{"formula": "Ca2Au3Ga4Al", "sg": "P-4m2", "case": "neutral Ga-site vacancy (V(Ga)) (site 1 of 3), supercell of 30 atoms", "xc": "r2SCAN", "DOS within ~0.4 eV of EF [states/eV per atom]": 0.397}
{"formula": "VNi2Si3", "sg": "P-4m2", "case": "substitutional Bi impurity at the Si site (Bi(Si)) (site 1 of 3), with 8.33% bismuth", "xc": "r2SCAN", "DOS within ~0.4 eV of EF [states/eV per atom]": 0.487, "spin polarisation in the vicinity of the Fermi level [%]": 41.27}
{"formula": "LaZnSi(1 0 0)", "sg": "I-4m2", "case": "4.2 Å slab", "xc": "PBEsol", "E_surf [J m-2]": 1.3}
{"formula": "Ti6Ni7Al16", "sg": "Fm-3m", "case": "neutral Ti vacancy, 29-atom cell", "xc": "PBEsol", "DOS within ~0.4 eV of EF [states/eV per atom]": 0.488}
{"formula": "Ga2AlP3", "sg": "P-4m2", "case": "neutral Ga-site vacancy (V(Ga)) (site 2 of 3), vs. pure elements, 48 atoms/cell", "xc": "r²SCAN+D3(BJ)-ATM", "formation energy [eV]": 5.0}
{"formula": "CaNiSb2", "sg": "P4/nmm", "case": "neutral Sb on the Ni site (Sb(Ni)), supercell of 32 atoms", "xc": "r2SCAN", "DOS within ~0.4 eV of EF [states/eV per atom]": 0.479}
{"formula": "TaNb4Ge3", "sg": "I4/mcm", "case": "(101) surface, 9.1 Å film", "xc": "r²SCAN+D3(BJ)", "E_surf [J m-2]": 2.4}
{"formula": "MgScRhIn3", "sg": "Pmma", "case": "substitutional Hf impurity at the Sc site (Hf(Sc)), 1-in-4 replacement", "xc": "HSE06", "DOS within ~0.4 eV of EF [states/eV per atom]": 0.234}
{"formula": "RbTlIn2Cl4", "sg": "P2/m", "case": "Cs substituting for Rb, 1 in 4", "xc": "HSE06", "lattice parameter a [Å]": 8.044, "b [Å]": 4.645, "c-axis lattice parameter [Å]": 8.072, "⟨dNN⟩ (dopant site, 6-fold coordination) [Å]": 3.468, "lattice volume change on a per-atom basis [%]": 1.850}
{"formula": "TaRuRhGa", "sg": "I-4m2", "case": "substitutional Ge impurity at the Ga site (Ge(Ga)), 1-in-8 replacement", "xc": "r2SCAN", "lattice parameter a [Å]": 4.129, "c-axis lattice parameter [Å]": 6.888, "⟨dNN⟩ (dopant site, 12-fold coordination) [Å]": 2.765, "lattice volume change on a per-atom basis [%]": 0.036}
{"formula": "Ag4SiSe4", "sg": "Cm", "xc": "HSE06", "theoretical band-gap energy [eV]": 1.0}
{"formula": "Ta16AgAu", "sg": "C2/m", "xc": "PBEsol", "bulk modulus B [GPa]": 207}
{"formula": "BaIn4Bi2(0 0 1)", "sg": "P42/mnm", "case": "8.0 Å slab", "xc": "r2SCAN", "E_surf [J m-2]": 0.3}
{"formula": "AgBSe2", "sg": "P-1", "case": "2D sheet, 2-layer stack", "xc": "HSE06+D3", "IP [eV]": 6.0}
{"formula": "Mg3ZrCu4", "sg": "R-3m", "case": "neutral Mg vacancy (8-fold site), 32-atom cell, from the pure elements", "xc": "r²SCAN+SOC", "remark": "doubtful: it includes the strain energy of another functional's geometry", "formation energy [eV]": 2.0}
{"formula": "Ta2W", "sg": "Cmcm", "xc": "EAM (force field)", "V/N [Å³ per atom]": 17}